Simulation summary

Compound  System  Functional  Remark  Result
low-density a-InGaZnO4 model with ρ = 4.75 g·cm⁻³  O atom (bonded to 1 In, 1 Ga and 1 Zn; 3.17 Å from the defect) at an O vacancy holding two H (charge 0; as two H on metals; the missing O was bonded to 2 In, 1 Ga and 1 Zn; nearest metals In at 2.0 Å, Ga at 2.3 Å, In at 2.5 Å, Zn at 2.5 Å and Zn at 3.4 Å)  r²SCAN  not checked against measurements; a learned potential made the glass; with the core hole its sign may differ  initial-state O 1s core-level binding energy shift relative to the O average in the defect-free film 0.26 eV; initial-state contribution to the O 1s binding energy shift, referenced to the same atom with no defect present 0.01 eV
one Sr atom on free-standing monolayer 1H-MoS2 with one S vacancy in the upper face  where it lands from below  r2SCAN+rVV10  -  QB(Sr) 1.57 e; Hirshfeld magnetic moment of Sr 0.01 Bohr magnetons; total magnetic moment 2 Bohr magnetons; minimum Sr–S distance 2.70 angstrom
bare (001) surface of C54-TiSi2  Ge atom (in GeH3; bonded to 3 H, and to Si and Ti of the surface) of reacted GeH4 (split into GeH3 (on Si and Ti) and H (on Si and Ti)), coverage 0.64 per nm²  PBEsol ΔSCF on r2SCAN+rVV10 geometries  its lab check passed, but had no case like this; the thin slab distorts; the surface is metastable, as it has a lower form; a 3p hole stands in for the 3d one; other products may be lower  binding energy Eb of the germanium 3d5/2 level with respect to the Fermi energy after calibration to one experimental line 29.78 eV
Cl-substituted PtSi(011) (Si-terminated, one Si → Cl, site depth 3.1 Å)  axes b < a < c  BEEF-vdW on rescaled rev-vdW-DF2 geometries  the same calculation in rev-vdW-DF2 missed its lab check on pure metals  Cl_Si defect formation energy with chemical potentials fixed by gas-phase HCl minus ½ H2 for Cl and the elemental solid for Si 3.12 eV; E_seg (vs. equivalent site 5.1 Å deep, negative when this site is preferred) 0.13 eV
4H-SiC  point defect Au_{C}, 4H polytype, hexagonal (h) C site, charge +3, no free-carrier scattering, 1e20 defects/cm³, averaged over directions  HSE06 (partly with r2SCAN force constants) + T-matrix and Boltzmann transport  the same calculation in r2SCAN missed its lab check on dopants that give free carriers; the defect's scattering is probably a little low; from a small supercell, whose images affect the defect strongly  phonon thermal conductivity at 300 K with defect-induced force-constant changes but no mass difference 211 W/(m K)
amorphous mixed oxide of indium, gallium and zinc in the atomic proportions 3:1:1  O atom (bonded to 2 In and 2 Ga at 1.99 to 2.38 Å), defect-free, quenched sample 2  LAK on r2SCAN geometries  such values missed their lab check; a learned potential made the glass  ¹⁷O quadrupole coupling C_Q (eQV_zz/h) 2.76 MHz
amorphous TiO2 with 4.1 OH per 100 Å² of surface  reaction [C2H5O]* + Ru(tmm)(CO)3 → [C2H5O]Ru(tmm)(CO)2* + CO (Ru(tmm)(CO)3 = tricarbonyl(trimethylenemethane)ruthenium) at a full inhibitor layer of ethanol (bound by EtOH + OH* → C2H5O* + H2O; 4.1 per nm²), 1.46 nm² cell  ωB97M-V//r2SCAN+rVV10  not checked against measurements; one patch of a glass that a learned potential made  energy change of reaction from isolated reactants to adsorbed products 0.39 eV
fcc Cu(100) after random deposition of 3.9 Cl atoms per nm² and a subsequent anneal  mean of 2 samples, 102 Å² surface cell  r2SCAN + Boltzmann transport  this method missed its lab check; the samples are probably one ordered structure  diffuse scattering fraction 1 - p (0 for specular scattering) 0.538; slope of film resistivity versus inverse thickness per surface, thick-film limit 6.14 μΩ cm nm
amorphous Al2O3 with 7.2 OH per 100 Å² of surface  HfCl4 adsorbed on a full inhibitor layer of butylphosphonic acid (bound by BuPO3H2 + OH* → PC4H10O3* + H2O; 5.4 per nm²), less one molecule per cell,, 1.11 nm² cell, gas at 10 Pa  transition-state theory on optB88-vdW//r2SCAN+rVV10  not checked against measurements; it binds more strongly between the inhibitors; one patch of a glass that a learned potential made; rates may be too high at low temperature; the reference layer relaxed to a lower form; the slab has a lower form; with estimated vibrations  base-10 logarithm of the equilibrium fractional coverage of the intact adsorbate at 250 °C, without reactions -4.5
splitting of chemisorbed Al(CH3O)I into adsorbed Al(CH3O) and an iodine adatom on Al-terminated Al3Ta(110)  -  rev-vdW-DF2  the surface itself rearranges  dTS(Al-I), breaking bond 3.72 angstrom; imaginary frequency of the transition state (magnitude, rigid slab) 37 cm^-1; Bader charge on the adsorbate in the transition state (net) -1.17 e; ZPE correction to Ea,fwd -0.01 eV
the reaction Ru(tmm)(CO)3* → Ru(CH2C(CH)CH2)(CO)3* + H* on Ru(0001) precovered with 3.1 tmm per nm²  1.59 nm² cell, tmm: trimethylenemethane  harmonic transition-state theory on RPBE//rev-vdW-DF2  may be too fast, as any rise to the separated fragments isn't counted  log₁₀ of the reaction probability per gas-surface collision at 300 °C, without blocking by the layer -39.5
clean RuAl(110)  surface Ru atom (bonded to 6 Al and 4 Ru, and to Cl of the adsorbate; level with the adsorbate-free surface's top heavy atom; one of 3 alike) beside reacted SiCl4 (split into Cl2Si (on Ru) and 2 × Cl (on Al and Ru)), coverage 1.00 per nm²  r2SCAN on r2SCAN+rVV10 geometries  other products may be lower  Bader effective charge of ruthenium in the ground state -1.57 e; Bader charge on core-ionised Ru, counting the hole's positive charge -1.44 e